Computed values

At the LDA level, the (100) surface of Ti2IrNiSi2 (Pmn21) (3.7 Å film) shows a work function of 4.76 eV.
According to r2SCAN+rVV10, tellurium at the iodine position ($\mathrm{Te_{I}}$) in MoPI (P6$_3$mc, no. 186) (sublattice concentration 1/8) has a density of states within about 0.4 eV of the Fermi level of 0.281 states/eV per atom.
At the LDA level, Pt2STeSe2 (P3m1) shows a density of states within about 0.4 eV of the Fermi level of 0.315 states/eV per atom.
According to r2SCAN, a free-standing 2D crystal of GaIn$_5$Te$_6$ has an ionization energy of 5.60 eV.